{"formula": "monoclinic K₆Ag₂IBr₃", "sg": "C2", "xc": "rev-vdW-DF2", "CBM effective mass [mₑ]": 0.65}
{"formula": "VSbO5", "sg": "P4/nmm", "xc": "vdW-DF2", "CBM effective mass [mₑ]": 1.35}
{"formula": "In3GaSe2S2", "sg": "R3m", "xc": "MGGAC", "remark": "doubtful", "CBM effective mass [mₑ]": 0.20}
{"formula": "monoclinic Li₂CdSiSeTe₃", "sg": "Cm", "xc": "PBEsol", "remark": "doubtful", "CBM effective mass [mₑ]": 0.23}
{"formula": "orthorhombic Fr₂K₆Te₃Se", "sg": "Fmm2", "xc": "r²SCAN", "CBM effective mass [mₑ]": 0.31}
{"formula": "rhombohedral SrMgBr₂", "sg": "R-3m", "xc": "r2SCAN-L", "CBM effective mass [mₑ]": 0.32}
{"formula": "rhombohedral HfSn₂S₆", "sg": "R-3", "xc": "r2SCAN+rVV10", "CBM effective mass [mₑ]": 0.49}
{"formula": "K2AcScSe4", "sg": "P2/m", "xc": "r²SCAN", "remark": "doubtful", "CBM effective mass [mₑ]": 0.78}
{"formula": "monoclinic CsKLi₂O₂", "sg": "Cm", "xc": "r2SCAN+D3(BJ)", "CBM effective mass [mₑ]": 0.49}
{"formula": "Zn2GaAl3O8", "sg": "R-3m", "xc": "LDA", "CBM effective mass [mₑ]": 0.32}
{"formula": "GaAl3N3P", "sg": "Amm2", "xc": "HSE06", "CBM effective mass [mₑ]": 0.27}
{"formula": "orthorhombic Li₂SrSnTe₂Se₂", "sg": "Fmm2", "xc": "r²SCAN", "CBM effective mass [mₑ]": 0.41}
{"formula": "rhombohedral In₃Al₂P₂As₃", "sg": "R3m", "xc": "HISS", "CBM effective mass [mₑ]": 0.11}
{"formula": "cubic V₄Co₄SiGe₃", "sg": "P-43m", "xc": "PBEsol", "CBM effective mass [mₑ]": 0.38}
{"formula": "rhombohedral Ba₂AuO₂I", "sg": "R-3m", "xc": "optPBE-vdW", "CBM effective mass [mₑ]": 0.65}
{"formula": "monoclinic Ba₂CaAl₂As₄", "sg": "C2/m", "xc": "HLE17", "CBM effective mass [mₑ]": 0.36}